Computed values

With PBEsol, we obtain for Ca3MoO6 [R-3] an average electron effective mass of 1.66 mₑ. With r²SCAN, we obtain for Ca₅MnP₄ (calcium manganese phosphide) [Cm] (remark: not the ground state) an average electron effective mass of 4.82 mₑ.